Sn7C (P-43m) (+4.5% shear strain between [001] and [110]) was studied in LDA (remark: without LO-TO splitting), where its highest zone-center phonon frequency equals 451 cm-1.

Within HSE, Ba2SrCa (P4mm) is found to have a calculated band gap of 0.00 eV.